Computed values

According to DFT (PBEsol), the 4H-Ge(0001) surface (H-terminated 13.4 Å slab) has a calculated smallest direct gap of 0.217 eV.

According to PET-OMat-S (machine-learned potential), the Pt3In5Ga(100) surface (I-4m2, No. 119) (4.5 Å thick film) has a surface energy of 0.70 J/m2.

According to SCAN, ordered Si0.5Ge0.5 (P-6m2, No. 187) has an energy of formation of 0.04 eV/atom.

According to vdW-DF-cx, the rutile-type PdF2(100) surface (P42/mnm, No. 136) (4.8 Å thick film) has a calculated band gap of 0.00 eV.

At the DFT (PBEsol) level, a (001) slab of Sr2VO4 (approximately 13 Å thick, with Ca on the outermost Sr sites) shows a net moment of 0.11 μB/atom.

According to WC, YScInN3 (Pmmm, No. 47) (remark: doubtful: it includes the strain energy of another functional's geometry) has an energy of mixing from Sc2InN3 and Y2InN3 in the Pmmm structure of 21.77 meV/atom.

At the DFT (PBE) level, the CoNi2Si6(100) surface (I4/mmm, No. 139) (7.6 Å thick film) shows a work function of 4.88 eV.

At the DFT (PBE) level, carbon on the nitrogen site (next to 6 Nb) in Nb3TiN4 (P-6m2, No. 187) (dopant: C, 25%) shows a lattice constant a of 2.973 Å, a lattice constant c of 11.31 Å, a mean distance from the doped site to its 6 nearest neighbours of 2.232 Å and a change in volume per atom of 1.480 %.

At the PET-OMAD-S (machine-learned potential) level, Ag (Im-3m) shows an elastic constant C11 of 107.6 GPa, an elastic constant C12 of 116.0 GPa, an elastic constant C44 of 67.19 GPa and a highest zone-centre vibration of the computed cell of 167.0 cm⁻¹.

At the MACE-MPA-0 (machine-learned potential) level, arsenic on the germanium site in antifluorite Mg2Ge (Fm-3m, No. 225) (substituted fraction x = 1/8) shows a substitution energy of -0.70 eV.

According to DFT-LDA, InAg2Sb (Pmm2) (remark: doubtful: the cell and its end members may not have kept one structure) has an energy of mixing from Ag3Sb and In3Sb in the Pmm2 structure of 36.32 meV/atom.

At the DFT (PBE) level, neutral lithium at an interstitial site in wurtzite ZnS (36-atom simulation cell) (remark: doubtful) shows a net spin moment of the cell of 0.069 μB and a largest spin moment on one atom of 0.002 μB.